transition-state theory on HSE06-D3(BJ)//r2SCAN+rVV10 (no better than guessing on published processes) gives the initial uptake of (1-ethyl-1,4-cyclohexadiene)(ethylbenzene)ruthenium with no inhibitor on Si(100)-(2×1):H with one H per dimer atom versus amorphous SiO2 with 4.1 OH nm⁻² (precursor at 10 Pa) (remark: r2SCAN+rVV10 missed its lab check on sticking probabilities; first steps on ideal surfaces, not a film's selectivity; one patch of a glass that a learned potential made; the limits are for a further step that takes 1 s or no time; the reference surface relaxed to a lower form; the slab has a lower form; this approach missed its lab check on selectivity; uptake on H-terminated Si is rough; uptake on SiO2 is rough) a lower bound on log10 of the ratio of the uptake rate on H-terminated Si to that on SiO2 at 150 °C of -5.2, a lower bound on log10 of the ratio of the uptake rate on H-terminated Si to that on SiO2 at 250 °C of -5.5, a lower bound on log10 of the ratio of the uptake rate on H-terminated Si to that on SiO2 at 350 °C of -5.2, an upper-bound log10 relative uptake rate on H-passivated Si with respect to SiO2 at 150 °C of -0.1, an upper-bound log10 relative uptake rate on H-passivated Si with respect to SiO2 at 250 °C of 2.3 and an upper-bound log10 relative uptake rate on H-passivated Si with respect to SiO2 at 350 °C of 2.9.